[r2SCAN] LaPO (Cmcm): permittivity at 633 nm (ε1) = 2.9, permittivity at 633 nm (ε2) = 0.76
[r2SCAN] MoCoP (P-62m): permittivity at 633 nm (ε1) = 8.6, permittivity at 633 nm (ε2) = 23
[r2SCAN] ZnHf₄P (I422): permittivity at 633 nm (ε1) = 2.8, permittivity at 633 nm (ε2) = 14
[r²SCAN+rVV10] Sn₂La₆AsSe₃ (C2/m): permittivity at 633 nm (ε1) = 5.3, permittivity at 633 nm (ε2) = 7.6